DFT results

compound & case & method & remark & Arrhenius activation energy of molecular desorption at 250 °C [eV] & decadic logarithm of the molecular desorption rate constant in s⁻¹ at 150 °C & decadic logarithm of the molecular desorption rate constant in s⁻¹ at 250 °C \\
\hline
W(110) (clean surface) & Mo(CO)6 adsorbed on a full inhibitor layer of 1,2,4-triazole (bound by triazole → C2H3N3*; 2.7 per nm²), 1.48 nm² supercell & transition-state theory on rev-vdW-DF2//r2SCAN+rVV10 & not checked against measurements; with estimated vibrations & 0.69 & 11.3 & 12.9 \\